Calculated properties

Cm2Zr2O7 [Fd-3m] by the Hubbard-I limit (on PBEsol, with multiplets scaled as the lanthanides' are) => f ion's valence in the Hubbard-I limit 3, energy to bring an electron from the filled bands into the f shell, in the Hubbard-I limit 6.6 eV